Calculated properties

tetragonal Co-Ni compound CoNi$_5$ (space group P4/mmm, tetragonal), (110)-oriented surface, 6.9 Å thick film by PET-OMat-S (machine-learned potential) => surface energy per unit area 2.47 J/m^2
orthorhombic Cd$_2$ZnSeTe$_2$ (space group Cmc2$_1$, orthorhombic), (010)-oriented surface, 11.4 Å thick film by HSE06 => calculated band gap E$_g$ 2.11 eV
ScFe6Ge4 (space group R-3m), (0001) surface, 13.1 Å film by r2SCAN+rVV10 (remark: not the ground state; doubtful: it includes the strain energy of another functional's geometry) => surface energy per unit area 1.83 J/m^2
tetragonal Sr$_2$Pt$_3$InGe$_4$ (strontium platinum indium germanide) (space group P$\bar{4}$m2, tetragonal), neutral V$_{\mathrm{Sr}}$, simulation box of 30 atoms by HSE06 => density of states within about 0.4 eV of the Fermi energy 0.360 states/eV per atom
Ti-Co compound TiCo$_3$, (0001)-oriented slab, ≈8 Å thick, Ti → Pt substitution at the outermost Ti sites by PBEsol (remark: doubtful) => total magnetic moment per atom 0.95 μ_B/atom
Zr2TiSn2Se10 (space group P3m1), Sb substituting for Sn (site 1 of 2), 1 in 6 by rVV10 => ΔE$_{sub}$ 0.62 eV
β-Li$_3$TaO$_4$, Ge$_{\mathrm{Ta}}$, 1/4 substitution by optB88-vdW => net spin magnetic moment per cell 0.999 μB, largest local magnetic moment (spin contribution) 0.386 μB
hexagonal Ti-Pd-Al compound TiPdAl (space group P6$_3$/mmc, hexagonal), (10$\bar{1}$0)-oriented surface, 11.5 Å thick film by r2SCAN => surface energy per unit area 2.06 J/m^2
trigonal Mg$_3$Cd$_2$ZnS$_6$ (magnesium cadmium zinc sulfide) (space group P3m1, trigonal), neutral V$_{\mathrm{Zn}}$, pure-element reservoirs, 48-atom supercell by PET-OMat-S (machine-learned potential) => defect formation enthalpy ΔH$_f$ 3.59 eV
cubic Y-Zr-Zn compound YZrZn$_2$ (space group Fm$\bar{3}$m, cubic), (110)-oriented surface, 9.6 Å thick film by r2SCAN => surface energy per unit area 1.35 J/m^2
Ta (space group P63/mmc), Ti substituting for Ta (16-fold site), 1 in 36 by r2SCAN => ΔE$_{sub}$ 0.67 eV
orthorhombic ordered CsCuS$_{0.5}$Se$_{0.5}$ (space group Amm2, orthorhombic), (010)-oriented surface, 5.4 Å thick film by r2SCAN => surface energy per unit area 0.22 J/m^2
hexagonal Y-Pd-In-Al compound Y$_3$PdIn$_2$Al$_3$ (space group P$\bar{6}$2m, hexagonal), (10$\bar{1}$0)-oriented surface, 6.2 Å thick film by r2SCAN+SOC (remark: doubtful: it includes the strain energy of another functional's geometry) => surface energy per unit area 1.27 J/m^2
rhombohedral Ti-Nb-Ru-Al compound TiNb$_2$Ru$_4$Al (space group R$\bar{3}$m, rhombohedral), neutral Ti$_{\mathrm{Nb}}$, pure-element reservoirs, 32-atom supercell by HSE06 (remark: doubtful: it includes the strain energy of another functional's geometry) => defect formation enthalpy ΔH$_f$ -1.35 eV
α-V$_2$O$_5$, Mg$_{\mathrm{V}}$, 1/8 substitution by PBEsol (remark: doubtful: the cell's symmetry or starting geometry may have kept it from a lower structure) => ΔE$_{sub}$ 6.26 eV
Ta3TiC3Si (space group Cm) by PBEsol => bulk elastic modulus 168 GPa
orthorhombic Mg-Y compound MgY$_2$ (space group Cmcm, orthorhombic), (001)-oriented surface, 10.8 Å thick film by SG4 => calculated band gap E$_g$ 0.00 eV
tetragonal Mg-Au-Ag compound Mg$_2$Au$_2$Ag (space group P4/mbm, tetragonal), (100)-oriented surface, 11.2 Å thick film by r2SCAN => density of states within about 0.2 eV of the Fermi energy 0.341 states/eV per atom
monoclinic HgGa$_2$S$_2$Se$_2$ (space group C2, monoclinic) by HSE06 => calculated largest energy gap near the Fermi level 2.179 eV, calculated HOMO-LUMO gap 2.179 eV
triclinic NiV$_2$F$_{12}$ (nickel vanadium fluoride) (space group P$\bar{1}$, triclinic), 2D sheet, 1L nanosheet by HSE06 => total magnetic moment per atom 0.13 μ_B/atom
MgSiO$_3$ post-perovskite, Pb$_{\mathrm{Si}}$, 1/6 substitution by PET-OMat-S (machine-learned potential) => ΔE$_{sub}$ 6.97 eV
trigonal ordered In$_{0.5}$Al$_{0.5}$P$_{0.5}$Sb$_{0.5}$ (space group P3m1, trigonal), (11$\bar{2}$0)-oriented surface, 6.3 Å thick film by PET-OMAD-S (machine-learned potential) => surface energy per unit area 0.51 J/m^2
orthorhombic Ba-Cu-Ga-Al compound Ba$_2$CuGa$_3$Al$_4$ (space group C222, orthorhombic) by r2SCAN => density of states within about 0.4 eV of the Fermi energy 0.336 states/eV per atom
tetragonal Ru-Rh-Pt compound RuRh$_2$Pt (space group I4/mmm, tetragonal) by PET-OMat-S (machine-learned potential) => enthalpy of formation -0.01 eV/atom